According to ωB97X-D3(BJ), the gas-phase oxidative addition Ir(Me-amd)(CO) + HI → IrH(Me-amd)I(CO) (Me-amd: N,N'-dimethylacetamidinate) has an I–H distance in the product (broken bond) of 3.20 Å, a MBO of the broken I–H bond in the product of 0.03, a length of the newly formed Ir–I bond in the product of 2.59 Å, a MBO(Ir–I) for the new bond in the product of 0.84, a length of the newly formed Ir–H bond in the product of 1.53 Å and a MBO(Ir–H) for the new bond in the product of 0.96.